Simulation summary

At the rev-vdW-DF2 level, an ordered monolayer of the phosphonic acid C11H26NO3P (R-PO(OH)2 → RPO3H* + ½ H2, R = 11-aminoundecyl) on pristine (111) facet of Ag (remark: this kind of calculation missed its lab check) shows a surface density that minimises the energy per adsorbed molecule (3.47, 3.97 and 4.63 compared) of 3.97 molecules/nm².
According to RPBE//r²SCAN+rVV10, a neutral Ge atom on Si's site in clean silicon (001) 2×1 surface under an equibiaxial in-plane strain of +3.0% (2.51 nm² cell) (remark: r2SCAN+rVV10 missed its lab check) has a segregation energy from the ninth to the second atomic layer, negative if favourable of 0.00 eV.
At the RPBE on rescaled r²SCAN geometries level, Br trapped at a vacancy of Rh in RhAl (space group Pm-3m) (Br next to 8 Al and 6 Rh) (remark: not checked against measurements; the small cell strains the interstitial, raising its energy) shows an Eb of interstitial Br to the vacancy (no ZPE, Eb > 0 for attraction) of 4.82 eV and a vacancy trap binding energy for the bromine interstitial (attraction positive, r2SCAN ZPVE included) of 4.85 eV.
According to LAK on r²SCAN geometries, a Ga atom (bonded to 4 O; 2.76 Å from the defect) at an O vacancy (charge +2; the missing O was bonded to 1 In and 2 Ga; nearest metals Ga at 2.2 Å, In at 2.2 Å, Ga at 2.8 Å, Zn at 3.0 Å and In at 3.1 Å) in a-In–Ga–Zn–O with cation ratio In:Ga:Zn = 2:3:1 (remark: such values missed their lab check; a learned potential made the glass) has a ⁷¹Ga NMR quadrupolar coupling parameter C_Q of 27.1 MHz.
According to r²SCAN+rVV10//rev-vdW-DF2, the dissociation of adsorbed Ta(CH3OH)(CH3O)3(NH2) to adsorbed Ta(CH3O)3(NH2) and CH3OH on N-terminated ε-TaN(10-11) (remark: the same calculation in rev-vdW-DF2 missed its lab check) has a forward activation barrier from the adsorbed reactant of 0.45 eV.
At the LC-ωPBE-D3(BJ)/SMD//B3LYP-D4 level, Si-N bond breaking by H2O, with assistance from H3PO4, in the water-solvated SiF3-NHBH2 cluster model of SiBN (3 further explicit waters, etchant at 1 mol/L, associative path) (remark: this method missed its lab check) shows a G(TS4) − G(separated reactants) for Si-N cleavage at 25 °C of 28.5 kJ mol⁻¹ and a Gibbs free energy of the product complex relative to the separated reactants at 25 °C of -21.6 kJ mol⁻¹.
At the HISS level, C on O's site with added H near the interface of amorphous SiO2 on amorphous InGaZnO4 (6.4 Å into the amorphous InGaZnO4 from interface 2) (remark: one site in one model; a metastable level in HSE06; includes a wider rearrangement of the stack; an unsure charge correction; its depth differs with its charge; the same calculation in HSE06 missed its lab check) shows a thermodynamic charge-state transition energy (+4/+3) measured from the valence band top of amorphous InGaZnO4 of 1.84 eV.
At the LAK on r²SCAN geometries level, an O atom (bonded to 1 In, 1 Ga and 1 Zn; 3.66 Å from the defect) at an O vacancy (charge +2; the missing O was bonded to 1 Ga and 2 Zn; nearest metals Ga at 2.2 Å, Zn at 2.4 Å, Zn at 2.6 Å, Ga at 3.2 Å and Ga at 3.5 Å) in a-In–Ga–Zn–O with cation ratio In:Ga:Zn = 1:4:1 (remark: such values missed their lab check; a learned potential made the glass; includes a lasting rearrangement of the glass) shows a nuclear quadrupole coupling constant C_Q of ¹⁷O of 4.86 MHz.
According to r2SCAN, an In atom (bonded to 5 O; to 6 O without the defect; 2.84 Å from the defect) at an O vacancy holding one H (charge +1; as H on metal; the missing O was bonded to 1 In and 2 Ga; nearest metals Ga at 1.6 Å, Ga at 2.8 Å, In at 2.8 Å, In at 2.9 Å and Zn at 3.2 Å) in amorphous In-Ga-Zn oxide (In:Ga:Zn = 1:2:1) (remark: not checked against measurements; a learned potential made the glass; without the cell's charged background, about 0.2 eV higher per unit of positive charge; with the core hole its sign may differ) has an initial-state In 1s core-level binding energy shift relative to the In average in the defect-free film of -0.07 eV and an In 1s binding energy shift in the initial-state approximation, relative to the same atom without the defect of 0.18 eV.
According to one-shot HSE06 on r²SCAN+rVV10 orbitals and geometries, a free-standing (100) film of 6 cation layers cut from polar orthorhombic (Pca21) HfO2 (polar axis c, 1×2 cell, bare, doped with 1 Al for Hf and 1 F for O per 51 Å² cell, dopants in the outermost cation layer) (remark: the same calculation in r2SCAN+rVV10 missed its lab check; the doped film is only metastable with the dopants in the middle; includes a rearrangement of a face with the dopants in the middle) has a dopant site energy relative to the mid-film position (negative = more stable) of -1.434 eV per Al.
At the transition-state theory on r²SCAN+rVV10 level, a single Zn atom adsorbed at the B step edge (triangular microfacet) of Au(111) (remark: this method missed its lab check on barriers) shows a hopping rate per path for step descent at 25 °C of 4.9e+09 s⁻¹, a hopping rate per path for step descent at 100 °C of 1.7e+10 s⁻¹ and a hopping rate per path for step descent at 250 °C of 6.9e+10 s⁻¹.
According to HSE06 on r²SCAN geometries, an O atom (bonded to 1 In, 1 Ga and 1 Zn; 2.85 Å from the defect) at interstitial H (charge -1; as H on metal; nearest metals In at 1.8 Å, In at 2.3 Å, Ga at 2.4 Å, Ga at 2.7 Å and Ga at 3.1 Å) in a-In–Ga–Zn–O with cation ratio In:Ga:Zn = 1:3:2 (remark: such values missed their lab check; a learned potential made the glass; usually not the lowest form at this charge; includes a lasting rearrangement of the glass) has a nuclear quadrupole coupling constant C_Q of ¹⁷O of 4.22 MHz.
According to rev-vdW-DF2//r²SCAN+rVV10, the reaction AlMe* → Al* + Me* (further dissociation; following AlMe3 → AlMe2* + Me* and then AlMe2* → AlMe* + Me*; the grafted Al is bonded to four W of the surface) on uncovered W(110) surface (1.13 nm² cell) (remark: not checked against measurements) has a reaction energy of 0.58 eV and a reaction energy to the product, at the best site found of 0.07 eV.
According to HSE06 (partly with r²SCAN force constants) + T-matrix and Boltzmann transport, a vanadium-on-silicon substitution in beta-trisilicon tetranitride (charge +1, no free-carrier scattering, averaged over directions) (remark: the same calculation in r2SCAN missed its lab check on dopants that give free carriers; the defect's scattering is probably a little low; this method makes the pure crystal's conductivity far too high) has a 300 K lattice thermal conductivity at a defect density of 1E17 cm-3 of 204 W/(m·K), a phonon heat conductivity for 1 × 10¹⁸ defects per cubic centimetre at 300 K of 202 W/(m·K), a kL (300 K, defect conc. 1e19 cm⁻³) of 188 W/(m·K), a phonon thermal conductivity at 300 K and a defect density of 1 × 10²⁰ cm⁻³ of 125 W/(m·K) and a κph (T = 300 K, n_def = 1 × 10²¹ cm⁻³) of 52.4 W/(m·K).
According to r2SCAN, a pair made of a carbon-on-oxygen substitution and a titanium-on-hafnium substitution (CO–TiHf) in hafnium zirconate (space group No. 7) (polar orthorhombic phase, Hf and Zr in alternate (001) planes, charge -2, at a 4-fold site of O, C1 symmetry, atom: the defect's C, with 1 Ti, 2 Zr, 1 Hf and 4 O as neighbours) has an on-site IFC along the stiffest principal axis (rest of the lattice fixed) of 28.7 eV/Å², an on-site force constant along the intermediate principal axis (all other atoms fixed) of 18.0 eV/Å² and a lowest eigenvalue of the single-atom Hessian (all other atoms frozen) of 15.1 eV/Å².
At the DD-PBE0 level, an H-occupied O vacancy in amorphous Sn-Zn oxide with Sn:Zn = 2:1 (remark: a learned potential made the glass; not checked against measurements; leaves out levels buried in the valence band; some of its traps are shallow in r2SCAN, and may ionise in a larger cell) shows a standard deviation over sites of the occupied Kohn-Sham defect level, charge -1 of 0.56 eV.